Computed values

With rev-vdW-DF2, we obtain for AlH(CH3)(ads) → AlH(ads) + CH3(ads) on mixed-terminated (Al/Co) CoAl(110) an Al–C distance in the transition state, breaking bond of 2.52 Å, a transition-state imaginary-mode wavenumber with immobile slab atoms, sign dropped of 165 cm-1, a q_Bader(ads) at the TS of 0.24 e and a ZPE difference between transition state and initial state of -0.03 eV.

With rev-vdW-DF2, we obtain for the reaction Al(CH3CH(CH2)CH3)3F* + TiF3* → Al(CH3CH(CH2)CH3)2F* + Ti(CH3CH(CH2)CH3)F3* on Al-terminated γ-TiAl(110) an Al–C distance in the transition state, breaking bond of 2.29 Å, a TS C···Ti distance (bond formation) of 3.41 Å, a transition-state imaginary-mode wavenumber with immobile slab atoms, sign dropped of 311 cm-1, a q_Bader(ads) at the TS of -2.36 e and a ZPE difference between transition state and initial state of 0.01 eV.

With rev-vdW-DF2, we obtain for the reaction Al(N(CH3)2)2(EtCp)* → Al(N(CH3)2)2* + (EtCp)* on Al/Ir-terminated IrAl(110) an Al–C distance in the transition state, breaking bond of 3.07 Å, a transition-state imaginary-mode wavenumber with immobile slab atoms, sign dropped of 133 cm-1, a q_Bader(ads) at the TS of 0.17 e and a ZPE difference between transition state and initial state of -0.06 eV.

Calculations on the formation of C2H6* and Al* from Al(C2H5)* and H* on the Al-terminated Al3Ta (110) facet with rev-vdW-DF2 yield an Al–C distance in the transition state, breaking bond of 2.26 Å, a TS C···H distance (bond formation) of 1.47 Å, a transition-state imaginary-mode wavenumber with immobile slab atoms, sign dropped of 1305 cm-1 and a ZPE difference between transition state and initial state of -0.02 eV.

Calculations on the elementary step *Al(acac)Cl2 → *AlCl2 + *acac on Al3Sc(111) (Al/Sc-terminated) (acac: acetylacetonate) with rev-vdW-DF2 yield an Al–C distance in the transition state, breaking bond of 2.87 Å, a transition-state imaginary-mode wavenumber with immobile slab atoms, sign dropped of 197 cm-1, a q_Bader(ads) at the TS of -2.20 e and a ZPE difference between transition state and initial state of -0.04 eV.

Calculations on the reaction AlH2(EtCp)* → AlH2* + (EtCp)* on Al/Ni-terminated NiAl(110) with rev-vdW-DF2 (remark: the saddle has no imaginary mode on a rigid slab; the barrier may be far too high, as the path may not begin at the reactant's lowest pose; DFT didn't follow the whole path; the saddle is mainly another motion than the bond's breaking) yield an Al–C distance in the transition state, breaking bond of 2.90 Å, a q_Bader(ads) at the TS of -0.21 e and a ZPE difference between transition state and initial state of -0.04 eV.

Calculations on the surface reaction Al(C2H5)2Cl_ads → Al(C2H5)Cl_ads + C2H5_ads on RuAl(100), Al termination with rev-vdW-DF2 (remark: the saddle has no imaginary mode on a rigid slab) yield an Al–C distance in the transition state, breaking bond of 2.33 Å, a q_Bader(ads) at the TS of -1.40 e and a ZPE difference between transition state and initial state of -0.02 eV.

Calculations on the reaction Al(CH3CH(CH2)CH3)3Cl* + Cu* → Al(CH3CH(CH2)CH3)2Cl* + Cu(CH3CH(CH2)CH3)* on Al-terminated θ-CuAl2(001) with rev-vdW-DF2 (remark: the saddle is only one stage's, and another may be higher; DFT didn't follow the whole path; the saddle is mainly another motion than the bond's breaking) yield an Al–C distance in the transition state, breaking bond of 2.58 Å, a TS C···Cu distance (bond formation) of 1.97 Å, a transition-state imaginary-mode wavenumber with immobile slab atoms, sign dropped of 60 cm-1, a q_Bader(ads) at the TS of -1.07 e and a ZPE difference between transition state and initial state of 0.01 eV.